LiMgFeO₃ (space group #44) | harmonic phonons in HSE06 (as a correction to r2SCAN's, with PBEsol+U's Born charges) | rms vibrational amplitude of magnesium along a single axis at 298 K with the HSE06 hybrid functional: 0.066 angstrom | centroid of the Mg partial vibrational density of states (VDOS) in HSE06: 349 cm^-1